DFT results

r2SCAN run on tetragonal Ta₄FeGa (P4/mcc, no. 124) finished: net magnetic moment = 0.00 μB per atom
r2SCAN+U run on monoclinic Na₂TlMoF₆ (P2₁/c, no. 14) finished: net magnetic moment = 0.30 μB per atom
r2SCAN run on monoclinic Nb₂SbO₆ (C2/c, no. 15) finished: net magnetic moment = 0.11 μB per atom
r2SCAN run on La2CoRuGe2 (P-4m2) finished: net magnetic moment = 0.00 μB per atom
r2SCAN run on Ti4BBi (P21/m) finished: net magnetic moment = 0.00 μB per atom
r2SCAN+U run on Li4Cu3Cr3Te2O16 (P1) finished: net magnetic moment = 0.11 μB per atom
r2SCAN+U run on tetragonal KCoTiO₄ (I-4, no. 82) finished: net magnetic moment = 0.00 μB per atom
r2SCAN run on cubic TiFeNiAl (F-43m, no. 216) finished: net magnetic moment = 0.00 μB per atom
r2SCAN+rVV10 run on triclinic TlCeGeS₄ (P-1, no. 2) finished: net magnetic moment = 0.14 μB per atom
r2SCAN run on tetragonal Ni₉Cu₂Ga (P4/mmm, no. 123) finished: net magnetic moment = 0.38 μB per atom
r2SCAN run on hexagonal URuAl (P-62m, no. 189) finished: net magnetic moment = 0.71 μB per atom
r2SCAN+U run on tetragonal CuMg₃₀CrO₃₂ (P4/mmm, no. 123) finished: net magnetic moment = 0.05 μB per atom
r2SCAN+U run on rhombohedral Li₂TiV₃O₈ (R-3m, no. 166) finished: net magnetic moment = 0.36 μB per atom
r2SCAN run on Ra2CaAmO6 (P21/c) finished: net magnetic moment = 0.00 μB per atom
r2SCAN run on cubic HfCo₄Cu (F-43m, no. 216) finished: net magnetic moment = 0.97 μB per atom
r2SCAN run on hexagonal Gd₃NiPdAgIn₃ (P-6, no. 174) finished: net magnetic moment = 2.50 μB per atom
r2SCAN+U run on trigonal RbBaUI₆ (P-31c, no. 163) finished: net magnetic moment = 0.33 μB per atom
r2SCAN+rVV10 run on monoclinic CsAgOsCl₆ (C2, no. 5) finished: net magnetic moment = 0.00 μB per atom
r2SCAN run on Hf2NbFe5B2 (P4/mbm) finished: net magnetic moment = 0.11 μB per atom
r2SCAN run on YPaS3 (Pnma) finished: net magnetic moment = 0.00 μB per atom
r2SCAN run on monoclinic Ba₁₂Pt₂Au₅ (C2/m, no. 12) finished: net magnetic moment = 0.04 μB per atom
r2SCAN+rVV10 run on monoclinic Rb₂TlCeSe₄ (P2/m, no. 10) finished: net magnetic moment = 0.00 μB per atom
r2SCAN+U run on trigonal BaLaPuO₆ (P-31c, no. 163) finished: net magnetic moment = 0.11 μB per atom
r2SCAN run on orthorhombic LaCoSn₂ (Pnma, no. 62) finished: net magnetic moment = 0.00 μB per atom
r2SCAN run on Sc4GaBiO (Cmcm) finished: net magnetic moment = 0.21 μB per atom
r2SCAN+U run on tetragonal Mn₄OF₆ (P4₂/nmc, no. 137) finished: net magnetic moment = 0.00 μB per atom
r2SCAN+rVV10 run on monoclinic Rb₂Y₂PaTe₆ (C2/m, no. 12) finished: net magnetic moment = 0.09 μB per atom
r2SCAN+rVV10 run on trigonal Ce₂GeAt₂ (P-3m1, no. 164) finished: net magnetic moment = 0.00 μB per atom
r2SCAN run on tetragonal Ca₄LaZn₅ (P4/mmm, no. 123) finished: net magnetic moment = 0.02 μB per atom
r2SCAN+U run on monoclinic Ba₃Ti₂MoO₉ (C2/m, no. 12) finished: net magnetic moment = 0.00 μB per atom
r2SCAN run on tetragonal TiMnCo₂ (P4/mmm, no. 123) finished: net magnetic moment = 1.25 μB per atom
r2SCAN run on rhombohedral Ba₆Ga₅O (R-3c, no. 167) finished: net magnetic moment = 0.08 μB per atom